Simulation summary

Au₄VNb₃ (I4/mmm); r²SCAN (remark: doubtful: the cells may be in different spin or electronic states, so their differences needn't come from the stated change); enthalpy of mixing ΔH_mix from the P4/mmm end members NbAu and VAu: -17.02 meV/atom